{"compound": "amorphous Al2O3 between TiN(001) electrodes with 5.2 more O per nm²", "system": "added N atom (bonded to 1 N at 1.35 Å, 1 Al at 1.88 Å and 2 Ti at 1.96 to 2.05 Å; 1.0 Å outside the electrode's outer plane) at interstitial N (1.0 Å outside the electrode's outer plane) in a stack", "method": "LAK ΔSCF on r2SCAN geometries", "remark": "atoms' shifts narrowly missed their lab check; one small model of the interface; the stack has a lower, rebuilt form; includes a wider rearrangement of the stack; atoms move off their sites", "N 1s core-level binding energy referenced to E_F and calibrated against one experimental peak [eV]": 397.45, "N 1s core-electron binding energy (CEBE) minus its mean inside the electrode without the defect [eV]": 0.21}
{"compound": "gas-phase reaction W(NtBu)2H(NMe2) → W(NtBu)2 + HNMe2", "method": "PBE0-D3(BJ)", "remark": "not checked against measurements", "ΔH(298 K) of reaction [kJ mol⁻¹]": 332.3, "entropy change of the reaction at 298 K and 1 bar [J/(mol K)]": 166}
{"compound": "β-phase Si3N4(0001) with 6.0 nm⁻² NH2 and 6.0 nm⁻² NH, with 4.0 nm⁻² NH2 exchanged for Br", "system": "1.50 nm² supercell", "method": "r2SCAN+rVV10", "Q_Bader (mean) of added Br bound to 1 Si [e]": -0.74, "average Br–Si bond length of added Br bonded to 1 Si [Å]": 2.260}
{"compound": "gaseous Mo(EtCp)⁺", "system": "triplet, rearranged, cation of: (ethylcyclopentadienyl)molybdenum", "method": "B2GP-PLYP-D3(BJ)//ωB97X-D3(BJ)", "remark": "the singlet is spin-contaminated, so the true gap is probably about twice this", "E_el(S = 0) − E_el(S = 1) [eV]": 0.34}
{"compound": "a free-standing (010) film of 8 cation layers cut from polar orthorhombic (Pca21) Hf0.5Zr0.5O2", "system": "polar axis c, Hf and Zr in alternate planes, in-plane lattice relaxed, with areas as cut, bare", "method": "r2SCAN+rVV10", "remark": "not checked against measurements", "mean surface M–(μ_2-O) bond distance [Å]": 1.98, "average Bader charge on surface O atoms bonded to 2 cations [e]": -1.22, "mean surface M–(μ_4-O) bond distance [Å]": 2.22, "average Bader charge on surface O atoms bonded to 4 cations [e]": -1.37}
{"compound": "SiClI2* → SiI2* + Cl* on the Si-terminated NbSi2(10-12) surface", "method": "harmonic transition-state theory on rev-vdW-DF2", "remark": "this method missed its lab check on barriers; the surface itself rearranges", "lg(k_rev/s⁻¹) at 300 °C, site-normalised, unit coverages": 6.3}
{"compound": "cubic BAs", "space_group": "No. 216", "system": "substitutional Ni on the B site (NiB), 300 K, defect conc. 1E20/cm3, q = -1, 2 unpaired e⁻, relaxation-time approx., excl. free-carrier scattering", "method": "HSE06 (partly with r2SCAN force constants) + T-matrix and Boltzmann transport", "remark": "the same calculation in r2SCAN missed its lab check on dopants that give free carriers; leaves out scattering by the defect's spin or reorientation; from a small supercell, whose images affect the defect strongly; rough, as an atom is too loosely held to be harmonic", "cut-off frequency below which phonon modes account for 50% of the lattice heat conduction [THz]": 5.6, "mean free path below which phonons carry 50% of the heat [nm]": 64}
{"compound": "I2 stacking fault on (0 0 0 1) with displacement vector 1/3[1 0 -1 0] in hcp Ru", "method": "r2SCAN", "remark": "not checked against measurements", "stacking fault energy [J/m²]": 0.675}